Formula & System & Theory & Remark & Result \\
\hline
amorphous In-Ga-Zn oxide (In:Ga:Zn = 1:3:2) & Ga atom (bonded to 5 O; 3.31 Å from the defect) at interstitial H (charge -1; as H on metal; nearest metals Ga at 1.6 Å, Zn at 1.8 Å, Ga at 3.1 Å, In at 3.2 Å and Ga at 3.3 Å) & HSE06 on r²SCAN geometries & such values missed their lab check; a learned potential made the glass; usually not the lowest form at this charge & ⁷¹Ga quadrupole coupling constant (C_Q) 15.9 MHz \\
amorphous Ga$_2$O$_3$ & Ga atom (bonded to 5 O; 3.71 Å from the defect) at an O vacancy holding one H (charge +1; as H on metal; the missing O was bonded to 3 Ga; nearest metals Ga at 1.7 Å, Ga at 1.9 Å, Ga at 2.8 Å, Ga at 2.9 Å and Ga at 3.2 Å) & LAK on r²SCAN geometries & such values missed their lab check; a learned potential made the glass & ⁷¹Ga quadrupole coupling constant (C_Q) 18.0 MHz \\
amorphous In-Ga-Zn oxide (In:Ga:Zn = 2:1:1) & Ga atom (bonded to 4 O; 3.26 Å from the defect) at an O vacancy (charge 0; the missing O was bonded to 3 In and 1 Zn; nearest metals In at 1.8 Å, Zn at 2.1 Å, In at 2.3 Å, In at 2.3 Å and Ga at 3.3 Å) & r²SCAN & such values missed their lab check; a learned potential made the glass; the sign means little, as η is near 1 & ⁷¹Ga quadrupole coupling constant (C_Q) 15.7 MHz; EFG asymmetry parameter η 0.90 \\
amorphous mixed oxide of indium, gallium and zinc in the atomic proportions 1:3:6 & Ga atom (bonded to 4 O; 3.36 Å from the defect) at interstitial H (charge -1; as a hydroxyl; nearest metals Zn at 2.3 Å, Zn at 2.3 Å, Zn at 2.6 Å, Zn at 2.7 Å and In at 2.8 Å) & r²SCAN & such values missed their lab check; a learned potential made the glass; metals trap two of the electrons, and in HSE06 such forms are almost never as stable as charge +1 & ⁷¹Ga quadrupole coupling constant (C_Q) -18.9 MHz; EFG asymmetry parameter η 0.84 \\